Computed values

[r²SCAN with HSE06 band edges] Sc on InP(001) (remark: this method failed a lab check: a barrier's change between two contacts on one III–V crystal; this method failed a lab check: a barrier's change between two nitrides or other such compounds on Si or Ge): electron barrier = 0.08 eV, hole barrier = 1.25 eV
[r²SCAN with HSE06 band edges] ZnO(000-1)–Pt3Ga interface (remark: this method failed its lab check): electron barrier = 0.12 eV, hole barrier = 2.37 eV
[r²SCAN with HSE06 band edges] MoSi2 on O-terminated diamond(110) (remark: this method failed its lab check): electron barrier = 2.93 eV, hole barrier = 2.37 eV
[r²SCAN+rVV10 with HSE06 band edges] FeAl6(111)/SiO2(001) [P4_12_12] stack (remark: this method failed a lab check: a barrier's change between two metals on one substrate): electron barrier = 2.64 eV, hole barrier = 4.92 eV